Compound & Space group & Case & Method & Remark & Result \\
\hline
CaTe$_2$O$_5$ & P2$_1$/c & - & r2SCAN & - & nearest neighbours (Te–O) 1.85 Å; nearest neighbours (Ca–O) 2.30 Å \\
V$_3$Zn$_2$O$_8$ & C2/m & point defect v$_{\mathrm{V}}^{0}$, 2a site (0, 0, 0), V-rich conditions & r²SCAN+U & - & change of net moment 1 μB \\
CdZnO2 & Pna21 & Zn vacancy & HSE06 & - & transition level above valence band (+2/0) 0.67 eV; transition level below conduction band (+2/0) 0.93 eV; transition level above valence band (0/-1) 1.05 eV; transition level below conduction band (0/-1) 0.55 eV; transition level above valence band (-1/-2) 1.18 eV; transition level below conduction band (-1/-2) 0.42 eV \\
NiCo$_3$La$_2$P$_4$(001) & P$\bar{4}$m2 & terminated by half a layer of P over CoNi and, on the other side, terminated by half a layer of P over La & r2SCAN & - & mean surface energy 1.65 J/m²; mean tensile surface stress averaged over directions 0.2 N/m \\
CdSbS$_2$Cl & Pnma & point defect V$_{\mathrm{Cd}}$, under the most favorable growth conditions for the defect & r²SCAN with HSE06 band edges & - & formation energy with Fermi level at valence band top (charge +2) -0.01 eV; formation energy with Fermi level at valence band top (charge -2) 2.89 eV \\
strontium bromide (SrBr$_2$) & Pnma & (001) surface plane, terminated by half a layer of Br over Sr, half a layer of Br and 2 Br & r²SCAN+rVV10 & - & surface energy 0.30 J/m² \\
Pt$_{0.75}$Pd$_{0.25}$Te$_2$ & P$\bar{3}$m1 & random mixed crystal & r²SCAN+rVV10 & - & mean nearest neighbour distances (Pt–Te) 2.70 Å; mean nearest neighbour distances (Pd–Te) 2.72 Å \\
gallium arsenide (GaAs) & - & diffusion of the S$_{\mathrm{As}}$-V$_{\mathrm{As}}$ complex, doubly positive & RPA+ on r²SCAN's orbitals & The guest and the vacancy have formal charges of one sign, so they may repel, and be kept together only by the definition; this method missed its lab check & migration barrier (in all three dimensions) 2.31 eV \\
ScAgBaSe$_3$ & P2$_1$/m & small electron polaron & r²SCAN+rVV10 & no self-trapped carrier was found & trapping energy 0.00 eV \\
6H-IrSrO$_3$ & - & point defect V$_{\mathrm{O}}^{0}$, 8f position, fractional coordinates 0.23, 0.26, 0.26, oxygen-rich environment & r2SCAN & - & formation energy 2.80 eV \\
rubidium tetrachloromanganate(II) (Rb$_2$MnCl$_4$) & I4/mmm & (001) surface plane, terminated by Cl over Rb & r²SCAN+U+rVV10 & - & computed gap at face 4.65 eV \\
alpha-quartz silica & P3$_2$21 & nearest-neighbor V$_{\mathrm{O}}$–B$_{\mathrm{Si}}$ pair & r2SCAN & - & transition level above valence band (+1/0) 3.67 eV; transition level above valence band (0/-1) 4.47 eV \\